Simulation summary

compound & system & functional & remark & shift in Fe 2p3/2 core ionisation energy relative to iron attached to 5 C in Fe(CO)$_{5}$ gas [eV] \\
\hline
(101)-oriented α-cristobalite SiO$_{2}$ with a single-silanol surface concentration of 4.9 × 10¹⁴ cm⁻² & Fe atom (in C4FeO4; bonded to 4 C, and to O of the surface) of the adsorbed product of the step Fe(CO)5 → Fe(CO)4* + CO, surface coverage 0.61 nm⁻² & PBEsol ΔSCF on r2SCAN+rVV10 geometries & not checked against measurements; the product may have lower forms; less sure, as electrons probably drifted into a level that the hole pulls down; less sure for a transition metal in a compound & -1.49 \\